Relaxed structures from a DFT study of the aqueous cleavage of the Ti-N bond of Ti(NH2)3-NHTi(NH2)3 (a cluster model of a nitrogen-rich nitride of Ti) by HO2⁻ (keeping its O-O bond); 3 further explicit waters

They can include metastable forms and fragments. Learned potentials proposed many of the starting structures.

The reactants' complex (20 H, 7 N, 5 O and 2 Ti atoms, charge -1, singlet), relaxed in B3LYP-D4 in a continuum of water:
34
pbc="F F F"
N 3.34 -0.067 -1.061
Ti 1.247 0.79 -0.916
N 2.385 2.182 0.963
N 1.302 -0.625 1.064
N -0.568 1.563 0.057
Ti -2.256 0.371 0.464
N -2.787 -1.721 0.121
N -2.226 0.288 -1.787
N -1.767 -0.114 2.282
O -0.325 -2.932 0.251
O -0.045 -2.963 -1.2
O 1.554 2.107 -1.989
O 0.524 -0.478 -1.877
O -3.599 1.338 0.666
H 4.039 0.434 -0.507
H 3.662 -0.038 -2.031
H 2.305 3.178 0.748
H 3.382 1.992 1.082
H 0.864 -0.172 1.867
H 2.231 -0.92 1.366
H -0.85 2.347 -0.538
H -1.866 -2.252 0.188
H 0.751 -1.48 0.855
H -2.292 1.225 -2.192
H -2.94 -0.281 -2.244
H -2.271 0.21 3.109
H -3.231 -1.97 -0.765
H -1.116 -0.845 2.569
H -0.278 1.997 0.936
H 3.381 -1.047 -0.77
H -3.388 -2.075 0.866
H -1.29 -0.081 -2.036
H 0.174 -2.005 -1.42
H 1.955 2.044 1.88

The products' complex (20 H, 7 N, 5 O and 2 Ti atoms, charge -1, singlet), relaxed in B3LYP-D4 in a continuum of water:
34
pbc="F F F"
N 1.401 -1.059 0.952
Ti 0.775 -2.755 -0.806
N -1.177 -1.694 -0.725
N 1.408 -0.674 -1.988
N 3.013 -3.039 -0.861
Ti -1.12 1.864 0.692
N -2.008 3.604 1.177
N -2.832 1.853 -0.797
N -0.1 2.282 2.675
O -0.147 1.684 -0.984
O 0.754 1.816 0.161
O 0.48 -3.564 -2.305
O 0.475 -3.898 0.458
O -1.662 0.346 1.3
H 0.862 -1.258 1.796
H 1.213 -0.079 0.703
H -1.365 -1.206 -1.603
H -1.927 -2.38 -0.614
H 0.816 0.126 -1.722
H 2.372 -0.39 -1.806
H 3.234 -4.034 -0.954
H -2.864 3.963 0.754
H 1.326 -0.787 -3
H -2.768 1.033 -1.403
H -3.746 1.812 -0.341
H 0.602 1.565 2.87
H -0.752 2.28 3.462
H 0.386 3.181 2.693
H 3.457 -2.569 -1.653
H 2.385 -1.112 1.222
H 3.494 -2.713 -0.019
H -2.839 2.673 -1.408
H -1.849 4.123 2.041
H -1.297 -0.993 0.032

An intermediate (20 H, 7 N, 5 O and 2 Ti atoms, charge -1, singlet), relaxed in B3LYP-D4 in a continuum of water:
34
pbc="F F F"
N 3.638 0.239 -1.383
Ti 1.484 0.661 -0.794
N 2.857 1.823 0.996
N 1.985 -1.176 0.834
N -0.093 0.92 0.647
Ti -1.902 -0.245 0.881
N -3.623 -1.647 0.359
N -2.046 0.108 -1.502
N -3.169 1.284 0.884
O -0.834 -1.947 0.499
O -0.627 -2.449 -0.85
O 1.359 2.157 -1.64
O 0.814 -0.562 -1.865
O -1.866 -0.521 2.553
H 4.096 -0.423 -0.753
H 4.216 1.083 -1.396
H 3.36 1.192 1.622
H 2.258 2.405 1.587
H 2.288 -0.925 1.776
H 2.615 -1.908 0.503
H -0.4 1.893 0.588
H -3.964 -2.142 1.186
H 1.042 -1.584 0.902
H -2.288 1.073 -1.731
H -2.692 -0.489 -2.02
H -3.599 1.715 0.065
H -3.325 -2.362 -0.309
H -3.633 1.646 1.717
H 0.358 0.858 1.563
H 3.689 -0.165 -2.321
H -4.425 -1.163 -0.048
H -1.101 -0.065 -1.869
H -0.028 -1.735 -1.266
H 3.553 2.45 0.586

An intermediate (20 H, 7 N, 5 O and 2 Ti atoms, charge -1, singlet), relaxed in B3LYP-D4 in a continuum of water:
34
pbc="F F F"
N 3.222 0.325 2.083
Ti 1.375 0.093 0.755
N 2.738 -1.857 -0.098
N 1.114 -1.784 2.436
N -0.185 -0.924 -0.277
Ti -1.776 -0.067 -1.541
N -0.614 2.036 -1.455
N -3.531 1.348 -1.935
N -2.266 0.725 0.554
O -0.496 -0.562 -2.936
O -1.634 0.166 -3.492
O 2.024 1.075 -0.523
O 0.379 1.12 1.744
O -2.842 -1.404 -1.399
H 4.039 -0.203 1.768
H 3.502 1.309 2.096
H 3.699 -1.908 0.248
H 2.804 -1.781 -1.116
H 0.682 -1.434 3.294
H 1.992 -2.23 2.712
H -0.692 -1.468 0.426
H 0.357 1.83 -1.171
H 0.508 -2.531 2.09
H -3.89 1.187 -2.878
H -4.316 1.21 -1.295
H -2.787 0.032 1.093
H -2.81 1.589 0.591
H -1.376 0.901 1.053
H 0.235 -1.631 -0.884
H 3.058 0.059 3.056
H -0.58 2.452 -2.387
H -3.278 2.337 -1.884
H -0.967 2.755 -0.823
H 2.313 -2.765 0.097

An intermediate (20 H, 7 N, 5 O and 2 Ti atoms, charge -1, singlet), relaxed in B3LYP-D4 in a continuum of water:
34
pbc="F F F"
N 3.728 0.181 -1.712
Ti 1.536 0.685 -1.377
N 2.735 1.918 0.489
N 1.807 -1.07 0.394
N -0.17 1.062 -0.129
Ti -2.039 -0.022 -0.187
N -3.772 -1.508 0.118
N -1.538 -0.571 2.192
N -3.121 1.364 0.719
O -0.985 -1.77 -0.179
O -0.7 -2.316 -1.503
O 1.549 2.137 -2.311
O 0.948 -0.581 -2.44
O -2.453 0.281 -1.795
H 4.095 -0.476 -1.021
H 4.331 1.006 -1.686
H 2.104 2.6 0.915
H 3.541 2.446 0.147
H 0.848 -1.446 0.375
H 2.011 -0.779 1.351
H -0.419 2.046 -0.251
H -3.811 -1.869 1.074
H 2.445 -1.837 0.173
H -1.161 0.228 2.706
H -0.843 -1.317 2.252
H -3.771 1.99 0.244
H -3.678 -2.32 -0.496
H -3.24 1.478 1.726
H 0.153 1.008 0.841
H 3.864 -0.252 -2.629
H -4.682 -1.086 -0.074
H -2.357 -0.889 2.714
H -0.03 -1.642 -1.886
H 3.074 1.321 1.246

An intermediate (20 H, 7 N, 5 O and 2 Ti atoms, charge -1, singlet), relaxed in B3LYP-D4 in a continuum of water:
34
pbc="F F F"
N 3.356 -1.743 0.637
Ti 1.163 -1.496 0.121
N 0.958 -2.099 2.613
N 1.62 0.604 1.341
N -0.871 -0.833 0.478
Ti -1.926 0.863 -0.279
N -1.874 -0.365 -2.184
N -2.504 2.323 -1.87
N -1.181 2.218 0.896
O -0.047 1.652 -3.057
O 0.252 1.548 -1.615
O 0.891 -3.165 -0.229
O 1.486 -0.713 -1.408
O -3.447 0.583 0.363
H 3.859 -0.853 0.634
H 3.534 -2.177 1.546
H 1.765 -2.61 2.978
H 0.156 -2.724 2.717
H 0.731 1.103 1.454
H 2.23 1.219 0.8
H -1.456 -1.647 0.272
H -1.498 -1.308 -2.076
H 2.041 0.512 2.268
H -2.622 3.273 -1.516
H -1.694 2.305 -2.524
H -1.645 2.621 1.71
H -1.227 0.173 -2.792
H -0.372 2.793 0.658
H -0.947 -0.728 1.493
H 3.81 -2.336 -0.062
H -2.768 -0.449 -2.673
H -3.348 2.09 -2.398
H 0.776 0.68 -1.547
H 0.801 -1.314 3.249

An intermediate (20 H, 7 N, 5 O and 2 Ti atoms, charge -1, singlet), relaxed in B3LYP-D4 in a continuum of water:
34
pbc="F F F"
N 2.492 2.876 -1.398
Ti 0.67 1.524 -1.315
N 1.74 0.862 0.872
N -0.018 3.343 0.289
N -0.979 0.51 -0.371
Ti -1.398 -1.592 -0.416
N -0.594 -1.548 1.821
N -3.184 -1.585 0.356
N -1.074 -3.783 0.012
O 1.716 -2.071 0.348
O 0.754 -1.875 -0.744
O -0.164 2.336 -2.582
O 1.497 0.154 -2.049
O -1.77 -1.739 -2.056
H 3.194 2.678 -0.682
H 2.263 3.869 -1.319
H 2.675 1.236 1.039
H 1.191 1.07 1.707
H 0.509 4.215 0.202
H -0.996 3.578 0.106
H -1.825 0.941 -0.754
H -0.647 -0.666 2.331
H 0.037 3.067 1.272
H -3.383 -1.571 1.357
H -4.061 -1.669 -0.156
H -1.669 -4.145 0.759
H -0.938 -2.276 2.448
H -0.102 -3.955 0.284
H -0.982 0.787 0.613
H 2.958 2.757 -2.301
H 0.403 -1.745 1.607
H -1.255 -4.356 -0.815
H 1.114 -1.061 -1.276
H 1.827 -0.166 0.808

An intermediate (20 H, 7 N, 5 O and 2 Ti atoms, charge -1, singlet), relaxed in B3LYP-D4 in a continuum of water:
34
pbc="F F F"
N 3.207 0.351 2.101
Ti 1.368 0.106 0.763
N 2.753 -1.836 -0.081
N 1.118 -1.773 2.443
N -0.174 -0.924 -0.284
Ti -1.763 -0.08 -1.557
N -0.625 2.035 -1.455
N -3.532 1.317 -1.954
N -2.278 0.699 0.538
O -0.466 -0.555 -2.943
O -1.608 0.163 -3.505
O 2.017 1.096 -0.509
O 0.356 1.12 1.748
O -2.816 -1.429 -1.428
H 4.029 -0.17 1.789
H 3.478 1.337 2.116
H 3.696 -1.91 0.309
H 2.867 -1.737 -1.092
H 1.995 -2.24 2.686
H 0.483 -2.504 2.117
H -0.68 -1.477 0.413
H 0.346 1.839 -1.163
H 0.725 -1.416 3.316
H -3.862 1.188 -2.912
H -4.33 1.135 -1.341
H -2.794 -0.004 1.07
H -2.833 1.555 0.575
H -1.394 0.882 1.044
H 0.258 -1.624 -0.891
H 3.04 0.082 3.073
H -0.588 2.457 -2.384
H -3.305 2.31 -1.855
H -0.992 2.747 -0.821
H 2.305 -2.741 0.074

An intermediate (20 H, 7 N, 5 O and 2 Ti atoms, charge -1, singlet), relaxed in B3LYP-D4 in a continuum of water:
34
pbc="F F F"
N 2.332 -1.873 -2.432
Ti 0.904 -0.709 -1.073
N 3.17 0.287 -0.562
N 1.333 1.073 -2.825
N 0.17 0.964 0.023
Ti -1.655 1.106 1.257
N -0.356 -0.405 2.392
N -3.041 0.408 2.939
N -2.344 -1.011 0.35
O -3.398 1.735 0.589
O -2.335 1.888 -0.402
O -0.516 -1.177 -1.959
O 1.071 -1.809 0.263
O -1.119 2.431 2.206
H 2.57 -1.397 -3.305
H 3.216 -2.102 -1.973
H 3.671 -0.298 0.11
H 3.098 1.216 -0.141
H 0.43 1.452 -3.117
H 1.794 0.745 -3.676
H 0.079 1.757 -0.614
H 0.185 -0.957 1.702
H 1.884 1.865 -2.484
H -3.845 1.036 2.996
H -3.415 -0.533 2.798
H -3.328 -0.969 0.079
H -1.791 -1.168 -0.507
H -2.235 -1.84 0.936
H 0.92 1.241 0.661
H 1.903 -2.763 -2.695
H -0.854 -1.068 2.987
H -2.597 0.415 3.86
H 0.317 0.074 2.993
H 3.78 0.385 -1.376

An intermediate (20 H, 7 N, 5 O and 2 Ti atoms, charge -1, singlet), relaxed in B3LYP-D4 in a continuum of water:
34
pbc="F F F"
N -0.266 3.17 2.495
Ti 0.622 1.739 0.967
N -1.731 1.045 1.048
N -0.689 3.284 -0.646
N 0.664 0.499 -0.814
Ti -0.168 -1.43 -1.159
N 2.093 -2.144 -0.9
N -0.104 -1.818 1.045
N -0.52 -3.666 -1.135
O 0.239 -1.544 -2.984
O 1.45 -2.041 -3.606
O 1.091 0.54 2.134
O 2.014 2.733 0.68
O -1.809 -0.985 -1.201
H -0.98 2.734 3.083
H 0.467 3.505 3.125
H -1.944 0.539 1.909
H -1.915 0.4 0.269
H -1.459 2.823 -1.136
H -0.051 3.63 -1.366
H 1.654 0.454 -1.067
H 2.298 -3.052 -0.479
H -1.089 4.112 -0.197
H -1.032 -1.947 1.452
H 0.446 -2.64 1.3
H -0.757 -3.995 -2.074
H -1.303 -3.926 -0.53
H 0.282 -4.221 -0.827
H 0.251 1.078 -1.551
H -0.695 4.002 2.083
H 2.265 -2.212 -1.921
H 0.33 -0.997 1.518
H 2.756 -1.477 -0.501
H -2.408 1.807 0.982

The products' complex (20 H, 7 N, 5 O and 2 Ti atoms, charge -1, singlet), relaxed in B3LYP-D4 in a continuum of water:
34
pbc="F F F"
N 2.229 -0.461 2.758
Ti 1.442 -1.654 0.616
N -0.541 -1.5 1.598
N 1.061 0.733 0.317
N 3.514 -1.047 -0.018
Ti -2.441 0.857 -1.125
N -0.763 1.158 -2.214
N -1.899 -1.268 -1.648
N -1.968 3.024 -0.617
O -4.105 0.28 -1.943
O -4.12 1.705 -1.6
O 0.863 -2.026 -0.969
O 1.916 -3.147 1.353
O -2.349 0.467 0.555
H 1.451 -0.165 3.353
H 2.789 0.377 2.584
H -0.468 -1.335 2.604
H -1.171 -0.765 1.212
H 0.47 0.898 -0.516
H 0.574 1.155 1.109
H 3.988 -1.832 -0.473
H -0.293 0.451 -2.779
H 1.918 1.275 0.188
H -2.005 -1.444 -2.649
H -0.929 -1.527 -1.395
H -1.948 3.636 -1.435
H -1.06 3.113 -0.156
H -2.664 3.411 0.024
H 3.521 -0.276 -0.689
H 2.805 -1.085 3.326
H 4.109 -0.763 0.764
H -2.522 -1.923 -1.173
H -0.37 2.068 -2.455
H -1.034 -2.39 1.495
